First-principles data

Formula & Space group & System & Method & Result \\
\hline
ZnMg2SeS2 & No. 36 & Mg vacancy defect, in the growth that favours it most & r2SCAN with HSE06 band edges & formation energy at the VBM for charge state +4 1.43 eV; formation energy at the VBM for charge state +3 0.80 eV; formation energy at the VBM for charge state +2 0.60 eV; formation energy at the VBM for charge state +1 2.14 eV; formation energy at the VBM for charge state 0 2.77 eV; formation energy at the VBM for charge state -1 3.59 eV \\
PtCa3Si3(001) & No. 12 & Ca-terminated, with Pt beneath & r2SCAN & workfunction 2.47 eV \\
Ag2InGaTe4 & I-4 & (110) surface, ending in AgGaTe2 over Te, from the bulk band edges & r2SCAN+rVV10 & VBM depth below vacuum 5.20 eV \\
DyLi3Sb2 & No. 164 & Zr on the Dy site, in the growth that favours it most & r2SCAN with HSE06 band edges & formation energy for EF in the middle of the band gap 0.60 eV \\